When La6Au2CN (space group P21/c) is calculated with r2SCAN, the mean Bader charge (La) is 1.36 e, the mean Bader charge (Au) is -2.14 e, the mean Bader charge (C) is -2.03 e and the mean Bader charge (N) is -1.83 e.
We ran r²SCAN+rVV10 on AgInSnBr$_{6}$ (space group P4$_{2}$nm, no. 102) and found that its mean Bader charge (Ag) is 0.56 e, its mean Bader charge (In) is 1.51 e, its mean Bader charge (Sn) is 1.22 e and its mean Bader charge (Br) is -0.55 e.
When TmFe5P3 (space group Pnma) is calculated with r2SCAN, the mean Bader charge (Tm) is 1.63 e, the mean Bader charge (Fe) is 0.41 e and the mean Bader charge (P) is -1.23 e.
When C$_{8}$H$_{24}$Cl$_{2}$CuN$_{4}$O$_{8}$ (space group P$\bar{1}$, no. 2) is calculated with r²SCAN+rVV10, the mean Bader charge (N) is -1.10 e, the mean Bader charge (H) is 0.12 e, the mean Bader charge (Cu) is 1.05 e, the mean Bader charge (C) is 0.30 e, the mean Bader charge (O) is -1.06 e and the mean Bader charge (Cl) is 3.30 e.
We ran r²SCAN+rVV10 on P2Se (space group P21/m) and found that its mean Bader charge (P) is 0.12 e and its mean Bader charge (Se) is -0.24 e.
We ran r2SCAN on Ca$_{10}$Sb$_{4}$O$_{3}$ (space group I4/mmm, no. 139) and found that its mean Bader charge (Ca) is 1.36 e, its mean Bader charge (Sb) is -2.24 e and its mean Bader charge (O) is -1.55 e.
We ran r²SCAN+rVV10 on RhBi$_{2}$ (space group C2/m, no. 12) and found that its mean Bader charge (Rh) is -0.60 e and its mean Bader charge (Bi) is 0.30 e.
We ran r²SCAN+rVV10 on C$_{4}$H$_{16}$B$_{2}$N$_{2}$ (space group P$\bar{1}$, no. 2) and found that its mean Bader charge (C) is 0.31 e, its mean Bader charge (H) is -0.14 e, its mean Bader charge (B) is 2.03 e and its mean Bader charge (N) is -1.53 e.
We ran r2SCAN on CoIr$_{3}$ (space group Imm2, no. 44) and found that its mean Bader charge (Co) is 0.60 e and its mean Bader charge (Ir) is -0.20 e.
We ran r2SCAN on Sc$_{2}$ZrZn$_{3}$ (space group P$\bar{3}$m1, no. 164) and found that its mean Bader charge (Sc) is 1.44 e, its mean Bader charge (Zr) is 1.07 e and its mean Bader charge (Zn) is -1.32 e.
We ran r2SCAN on Ca$_{3}$Au$_{2}$Zn$_{2}$P$_{4}$ (space group P$\bar{3}$m1, no. 164) and found that its mean Bader charge (Ca) is 1.47 e, its mean Bader charge (Au) is -0.69 e, its mean Bader charge (Zn) is 0.63 e and its mean Bader charge (P) is -1.07 e.
We ran r2SCAN on Sc$_{2}$PtAu (space group P4/mmm, no. 123) and found that its mean Bader charge (Sc) is 1.67 e, its mean Bader charge (Pt) is -1.81 e and its mean Bader charge (Au) is -1.54 e.
We ran r2SCAN on MgAgAl (space group Pnma) and found that its mean Bader charge (Mg) is 1.56 e, its mean Bader charge (Ag) is -2.16 e and its mean Bader charge (Al) is 0.60 e.
When Sc$_{5}$Pd$_{6}$Al (space group Immm, no. 71) is calculated with r2SCAN, the mean Bader charge (Sc) is 1.61 e, the mean Bader charge (Pd) is -1.54 e and the mean Bader charge (Al) is 1.19 e.
We ran r2SCAN on LaAu2InGe (space group P4/nmm) and found that its mean Bader charge (La) is 1.65 e, its mean Bader charge (Au) is -1.00 e, its mean Bader charge (In) is 0.35 e and its mean Bader charge (Ge) is 0.00 e.
When Sr$_{2}$BiAlO$_{6}$ (space group Fm$\bar{3}$m, no. 225) is calculated with r2SCAN, the mean Bader charge (Sr) is 1.63 e, the mean Bader charge (Bi) is 2.68 e, the mean Bader charge (Al) is 2.60 e and the mean Bader charge (O) is -1.43 e.
We ran r2SCAN on CaAg$_{4}$Zn$_{2}$Al (space group R$\bar{3}$m, no. 166) and found that its mean Bader charge (Ca) is 1.41 e, its mean Bader charge (Ag) is -0.72 e, its mean Bader charge (Zn) is 0.09 e and its mean Bader charge (Al) is 1.28 e.
We ran r²SCAN+U on Li$_{9}$Fe$_{3}$O$_{2}$F$_{14}$ (space group P$\bar{1}$, no. 2) and found that its mean Bader charge (Li) is 0.91 e, its mean Bader charge (Fe) is 2.03 e, its mean Bader charge (O) is -1.29 e and its mean Bader charge (F) is -0.84 e.
We ran r2SCAN on Zr8In (space group I4/mmm) and found that its mean Bader charge (Zr) is 0.20 e and its mean Bader charge (In) is -1.48 e.
When Co$_{6}$AuP$_{4}$ (space group P$\bar{6}$m2, no. 187) is calculated with r2SCAN, the mean Bader charge (Co) is 0.24 e, the mean Bader charge (Au) is -0.03 e and the mean Bader charge (P) is -0.35 e.
When HfPd$_{4}$Pt$_{4}$ (space group I4/mmm, no. 139) is calculated with r2SCAN, the mean Bader charge (Hf) is 1.98 e, the mean Bader charge (Pd) is -0.06 e and the mean Bader charge (Pt) is -0.44 e.
When Mg$_{3}$RuPd$_{2}$In$_{3}$ (space group P$\bar{6}$2m, no. 189) is calculated with r2SCAN, the mean Bader charge (Mg) is 1.57 e, the mean Bader charge (Ru) is -1.30 e, the mean Bader charge (Pd) is -1.53 e and the mean Bader charge (In) is -0.11 e.
We ran r2SCAN on HfMoFe$_{4}$ (space group F$\bar{4}$3m, no. 216) and found that its mean Bader charge (Hf) is 1.49 e, its mean Bader charge (Mo) is -0.05 e and its mean Bader charge (Fe) is -0.36 e.
When BaMgSiO$_{4}$ (barium magnesium orthosilicate) (space group P6$_{3}$, no. 173) is calculated with r2SCAN, the mean Bader charge (Ba) is 1.65 e, the mean Bader charge (Mg) is 1.74 e, the mean Bader charge (Si) is 3.30 e and the mean Bader charge (O) is -1.67 e.
We ran r2SCAN on Mg$_{3}$Pd$_{2}$In$_{4}$ (space group C2/m, no. 12) and found that its mean Bader charge (Mg) is 1.43 e, its mean Bader charge (Pd) is -1.53 e and its mean Bader charge (In) is -0.31 e.
When CaYPtCu (space group Amm2, no. 38) is calculated with r2SCAN, the mean Bader charge (Ca) is 1.34 e, the mean Bader charge (Y) is 1.64 e, the mean Bader charge (Pt) is -1.96 e and the mean Bader charge (Cu) is -1.03 e.
When CdInF$_{5}$ (space group C2/c, no. 15) is calculated with r2SCAN, the mean Bader charge (Cd) is 1.56 e, the mean Bader charge (In) is 2.22 e and the mean Bader charge (F) is -0.76 e.
When C$_{12}$H$_{16}$ClN$_{3}$O$_{2}$S (space group P$\bar{1}$, no. 2) is calculated with r²SCAN+rVV10, the mean Bader charge (C) is 0.32 e, the mean Bader charge (H) is 0.16 e, the mean Bader charge (O) is -1.25 e, the mean Bader charge (N) is -1.32 e, the mean Bader charge (S) is 0.33 e and the mean Bader charge (Cl) is -0.24 e.
When Ca3Cu8Zn (space group R3m) is calculated with r2SCAN, the mean Bader charge (Ca) is 1.30 e, the mean Bader charge (Cu) is -0.47 e and the mean Bader charge (Zn) is -0.10 e.
When Tl$_{2}$Se$_{2}$O$_{5}$ (space group P1, no. 1) is calculated with r2SCAN, the mean Bader charge (Tl) is 0.80 e, the mean Bader charge (Se) is 2.00 e and the mean Bader charge (O) is -1.12 e.
When Ni$_{2}$PdZn$_{3}$ (space group P4/mmm, no. 123) is calculated with r2SCAN, the mean Bader charge (Ni) is -0.24 e, the mean Bader charge (Pd) is -0.44 e and the mean Bader charge (Zn) is 0.31 e.
When LaInPO (space group R$\bar{3}$m, no. 166) is calculated with r2SCAN, the mean Bader charge (La) is 2.00 e, the mean Bader charge (In) is 0.67 e, the mean Bader charge (P) is -1.30 e and the mean Bader charge (O) is -1.37 e.